DFT results

| Formula | System | Method | Distance between Sc and N [angstrom] | Central atom–ligand distance d(Sc–O) [angstrom] | Bond angle ∠(N–Sc–O) [deg] | Oxygen–scandium–oxygen angle [deg] |
|---|---|---|---|---|---|---|
| gaseous Sc(NH2)(OEt)2⁺ | doublet, cation of: amidodiethoxoscandium | ωB97X-D3(BJ) | 2.309 | 1.813 | 110 | 123 |